formula & symmetry & case & theory & remark & result & experiment \\
\hline
rhombohedral O9Te4 & R-3, No. 148 & substitutional Ti impurity at the Te site (TiTe) (6-fold site), 1 in 8 & r2SCAN+rVV10 & doubtful: two programs disagree under rev-vdW-DF2 & mean distance from the doped site to its 6 nearest neighbours 1.947 Å & - \\
hexagonal CCo2Sc & P6_222, No. 180 & neutral Co monovacancy (VCo), 36-atom cell, from the pure elements & LDA & doubtful: it includes the strain energy of another functional's geometry & formation energy 1.75 eV & - \\
monoclinic FeNi7Pd4 & P2/m, No. 10 & - & EAM (force field) & - & shear modulus (Hill average) 48.57 GPa; Young's modulus (Hill average) 131.4 GPa; highest zone-centre vibration of the computed cell 268.0 cm⁻¹; energy of mixing from Fe5Ni7 and Pd5Ni7 in the Cmmm structure -7.822 meV/atom; Poisson's ratio (Hill average) 0.353; longitudinal speed of sound in a polycrystal 4.651 km/s & - \\
monoclinic CsNbO8P2 & C2/m, No. 12 & substitutional S impurity at the O site (SO) (site 3 of 3), 1 in 24 & HSE06 & - & theoretical widest gap near the Fermi level 3.255 eV; theoretical gap between filled and empty levels 3.255 eV & - \\
tetragonal F6Li2Pt(100) surface & P4_2/mnm, No. 136 & 9.3 Å film & r2SCAN & - & electron affinity 7.93 eV & - \\
BaIr2 & P4332 & - & r2SCAN-L & - & density of states within about 0.4 eV of the Fermi level 0.627 states/eV per atom & - \\
orthorhombic Co7Ti2 & Fmmm, No. 69 & - & PBEsol & - & longitudinal speed of sound in a polycrystal 6.143 km/s; transverse speed of sound in a polycrystal 2.978 km/s; elastic Debye temperature 442.2 K & - \\
trigonal AsB2InP2(11-20) surface & P3m1, No. 156 & 3.5 Å film & r2SCAN+SOC & - & ionization energy 5.69 eV & - \\
orthorhombic GePtYb(001) surface & Pnma, No. 62 & 14.9 Å film & r2SCAN & - & surface energy 1.45 J/m² & - \\
Fe3Co4 & - & (001) film, about 10 Å thick ({100} on the underlying cubic axes) & PBEsol & - & density of states within about 0.2 eV of the Fermi level 0.533 states/eV per atom; spin polarisation near the Fermi level -42.05 %; largest spin moment on one atom 2.659 μB & - \\
orthorhombic Ga2GePd8(001) surface & Immm, No. 71 & 11.4 Å film & PBEsol & - & density of states within about 0.2 eV of the Fermi level 0.469 states/eV per atom & - \\
monoclinic Bi4SSeTe4 & P2/m, No. 10 & - & LDA (VWN) & doubtful: it includes the strain energy of another functional's geometry & energy of mixing from Bi2Te2Se and Bi2Te2S in the R-3m structure 2.287 meV/atom & - \\
trigonal Cu3Nb2Ru3 & P-3m1, No. 164 & - & vdW-DF-cx & - & density of states within about 0.4 eV of the Fermi level 0.594 states/eV per atom & - \\
hexagonal BaLiP & P-6m2, No. 187 & neutral Li monovacancy (VLi), 54-atom cell & LDA & doubtful & net spin moment of the cell 0.161 μB; largest spin moment on one atom 0.029 μB & - \\
tetragonal AlGa3La(100) surface & I4mm, No. 107 & 4.5 Å film & HSE06 & - & theoretical band gap 0.00 eV & - \\
orthorhombic MgTe & Imm2, No. 44 & neutral He interstitial (He_i), under +0.5% of biaxial strain in the (110) plane, 32-atom cell & PBE0@PBE & - & theoretical widest gap near the Fermi level 3.958 eV; theoretical gap between filled and empty levels 3.958 eV & undoped MgTe (phase not stated): band gap 3.49 eV \\
tetragonal Cu2GaGeLa & I4mm, No. 107 & neutral Cu monovacancy (VCu), 25-atom cell & r2SCAN & - & density of states within about 0.4 eV of the Fermi level 0.401 states/eV per atom & - \\
rhombohedral Au5Sn & R32, No. 155 & substitutional Pd impurity at the Sn site (PdSn), 1 in 4 & r2SCAN+D3(BJ)-ATM & doubtful & substitution energy 0.03 eV & - \\
cubic AlCoRhZn & F-43m, No. 216 & neutral Zn monovacancy (VZn), 32-atom cell, from the pure elements & PBEsol & - & formation energy 2.64 eV & - \\
monoclinic BaO8P2Th & C2/c, No. 15 & neutral P monovacancy (VP), 48-atom cell & mTASK & - & net spin moment of the cell 0.999 μB; largest spin moment on one atom 0.408 μB & - \\
HfNH & F-43m & (110) surface, 8.7 Å film & sX-LDA & doubtful: it includes the strain energy of another functional's geometry & surface energy 1.75 J/m² & - \\
Mg2Zn3STe4 & R3m & (11-20) surface, 4.3 Å film & r2SCAN & - & electron affinity 2.71 eV & - \\
TiTa4Mo5 & P4/mmm & Hf substituting for Ti, 1 in 4 & PBEsol & - & density of states within about 0.4 eV of the Fermi level 0.918 states/eV per atom & - \\
CrTi2ZrN4 & I4/mmm & neutral Zr vacancy, 32-atom cell & AM05 & doubtful & net spin moment of the cell 9.952 μB & - \\